C16H15N3S2 in P-1 by r2SCAN+rVV10 → avg. Bader charge (C) 0.08 e, avg. Bader charge (H) 0.10 e, avg. Bader charge (N) -1.00 e, avg. Bader charge (S) 0.11 e
KNiPaO4 in Imma by r2SCAN+U → avg. Bader charge (K) 0.83 e, avg. Bader charge (Ni) 1.29 e, avg. Bader charge (Pa) 2.88 e, avg. Bader charge (O) -1.25 e
GaScSr2O5 in Ima2 by DFT-r2SCAN → avg. Bader charge (Sr) 1.60 e, avg. Bader charge (Sc) 2.07 e, avg. Bader charge (Ga) 1.87 e, avg. Bader charge (O) -1.43 e
Zn3Au3Cu5 in Cm by DFT-r2SCAN → avg. Bader charge (Cu) 0.12 e, avg. Bader charge (Au) -0.57 e, avg. Bader charge (Zn) 0.37 e
Nb2ZrSb in Cmcm by DFT-r2SCAN → avg. Bader charge (Zr) 1.22 e, avg. Bader charge (Nb) 0.19 e, avg. Bader charge (Sb) -1.59 e
V5Al8 in Cm by DFT-r2SCAN → avg. Bader charge (V) 0.07 e, avg. Bader charge (Al) -0.05 e
CoNiCa2N2 in Pmmm by DFT-r2SCAN → avg. Bader charge (Ca) 1.43 e, avg. Bader charge (Ni) 0.09 e, avg. Bader charge (Co) 0.18 e, avg. Bader charge (N) -1.57 e
PaTlRb2Br8 in P2/m by r2SCAN+rVV10 → avg. Bader charge (Rb) 0.86 e, avg. Bader charge (Tl) 0.72 e, avg. Bader charge (Pa) 2.43 e, avg. Bader charge (Br) -0.61 e
NbNa2S3 in P-1 by DFT-r2SCAN → avg. Bader charge (Na) 0.86 e, avg. Bader charge (Nb) 1.86 e, avg. Bader charge (S) -1.19 e
PdIrCa in Imma by DFT-r2SCAN → avg. Bader charge (Ca) 1.38 e, avg. Bader charge (Ir) -0.82 e, avg. Bader charge (Pd) -0.56 e
BiPdSb in F-43m by r2SCAN+rVV10 → avg. Bader charge (Pd) -0.49 e, avg. Bader charge (Bi) 0.46 e, avg. Bader charge (Sb) 0.03 e
Sn2PuKF8 in P-1 by r2SCAN+U → avg. Bader charge (K) 0.91 e, avg. Bader charge (Pu) 2.33 e, avg. Bader charge (Sn) 1.61 e, avg. Bader charge (F) -0.81 e
Ca3N2 (calcium nitride) in C2/m by DFT-r2SCAN → avg. Bader charge (Ca) 1.37 e, avg. Bader charge (N) -2.06 e
Ti3Ni2In3 in P-62m by DFT-r2SCAN → avg. Bader charge (Ti) 1.23 e, avg. Bader charge (Ni) -1.18 e, avg. Bader charge (In) -0.45 e
Co2La3Si2N3 in I4/mmm by DFT-r2SCAN → avg. Bader charge (La) 1.78 e, avg. Bader charge (Co) -0.62 e, avg. Bader charge (Si) 0.91 e, avg. Bader charge (N) -1.97 e
GdCuO3 in Pnma by DFT-r2SCAN → avg. Bader charge (Gd) 2.19 e, avg. Bader charge (Cu) 1.29 e, avg. Bader charge (O) -1.16 e
Al15AuCu4La5 in I4mm by DFT-r2SCAN → avg. Bader charge (La) 1.38 e, avg. Bader charge (Cu) -2.21 e, avg. Bader charge (Au) -3.07 e, avg. Bader charge (Al) 0.33 e
Rh2La2Sb in P4/mbm by DFT-r2SCAN → avg. Bader charge (La) 1.39 e, avg. Bader charge (Rh) -1.03 e, avg. Bader charge (Sb) -0.72 e
C6H11N7O4 in P-1 by r2SCAN+rVV10 → avg. Bader charge (C) 1.43 e, avg. Bader charge (H) 0.53 e, avg. Bader charge (O) -1.27 e, avg. Bader charge (N) -1.33 e
ZnAc6Si2S14 in P3 by r2SCAN+rVV10 → avg. Bader charge (Zn) 0.88 e, avg. Bader charge (Ac) 2.10 e, avg. Bader charge (Si) 2.71 e, avg. Bader charge (S) -1.35 e
Cs3Hg2CdF9 in P-3m1 by DFT-r2SCAN → avg. Bader charge (Cs) 0.92 e, avg. Bader charge (Hg) 1.31 e, avg. Bader charge (Cd) 1.50 e, avg. Bader charge (F) -0.77 e
Au3SiP7 in P21/m by DFT-r2SCAN → avg. Bader charge (Au) -0.20 e, avg. Bader charge (Si) 1.26 e, avg. Bader charge (P) -0.09 e
GaCrMn2 in P4/mmm by DFT-r2SCAN → avg. Bader charge (Mn) 0.15 e, avg. Bader charge (Cr) 0.23 e, avg. Bader charge (Ga) -0.54 e
Cu3Mn2Sb4 in P63/mmc by DFT-r2SCAN → avg. Bader charge (Mn) 0.50 e, avg. Bader charge (Cu) 0.01 e, avg. Bader charge (Sb) -0.25 e